CaAs2 (P2_1/m)
functional: r2SCAN meta-GGA
C46: 1.3 GPa

MgMnPdPt (I-4m2)
functional: r2SCAN meta-GGA
shortest Mg–Pd bond length: 2.72 Å
shortest Mg–Pt bond length: 2.72 Å
shortest Mn–Pd bond length: 2.72 Å

LaPtAu11 (C2/m)
functional: r2SCAN meta-GGA
Fermi-level DOS including spin-orbit effects: 0.30 per eV per atom

Ca2Pd5InGe2 (P4/mbm)
functional: r2SCAN meta-GGA
energy width ΔE of the hyperbolic window: 0.00 eV
mean interband ε″ (800–2500 nm): 40

La2Os2Ge2C (C2/m)
functional: r2SCAN meta-GGA
shortest Os–C bond length: 1.89 Å
shortest Os–Ge bond length: 2.48 Å
shortest La–C bond length: 2.80 Å

AgAuBi (P4/nmm)
functional: r2SCAN meta-GGA
shortest Ag–Au bond length: 2.89 Å
shortest Au–Bi bond length: 2.94 Å

Ba6IrPd2 (Pnnm)
functional: r2SCAN meta-GGA
shortest Ba–Ir bond length: 3.02 Å
shortest Ba–Pd bond length: 3.20 Å

orthorhombic LaLuO3
functional: r2SCAN meta-GGA
first-order pressure coefficient of the electronic gap: -4.4 meV/GPa
computed volume deformation potential of the band gap a_V: 0.68 eV
computed direct-gap volume deformation potential a_V: 0.68 eV
bulk modulus B: 154 GPa

Mg4GaSn2 (P1)
functional: r2SCAN meta-GGA
Ga-4s N(E_F) per eV per Ga atom: 0.039
Ga-4p N(E_F) per eV per Ga atom: 0.55
Sn-5s N(E_F) per eV per Sn atom: 0.046
Sn-5p N(E_F) per eV per Sn atom: 0.47

chalcopyrite AgAlS2
functional: GW (G0W0@r2SCAN)
computed band gap: 3.44 eV
lab value: band gap 3.13 eV (chalcopyrite)

CeMgRuRh (Pmmm)
functional: r2SCAN meta-GGA
average volume per atom: 17.4 Å³ per atom

NaZn(CO3)(OH) (Pc)
functional: r2SCAN meta-GGA
incompressibility: 58 GPa

Sr2ZnSbAs (Cmc2_1)
functional: r2SCAN+rVV10
m*_DOS (electrons): 1.1 m_0
effective density of states for electrons at T = 300 K: 3e+19 cm^-3
gap to the next-higher conduction band: 0.75 eV
effective hole mass: 0.24 m_0
density-of-states mass m_d* for holes: 0.32 m_0
effective valence band density of states (300 K): 4.6e+18 cm^-3

NiPt2 (Cmcm)
functional: r2SCAN meta-GGA
average volume per atom: 13.9 Å³ per atom

Ba2EuB6O12 (R-3)
functional: r2SCAN meta-GGA
average net Bader charge per Ba atom: 1.68 e
average net Bader charge per Eu atom: 1.67 e
average net Bader charge per B atom: 2.41 e
average net Bader charge per O atom: -1.62 e

ScNi5P2 (Immm)
functional: r2SCAN meta-GGA
incompressibility: 187 GPa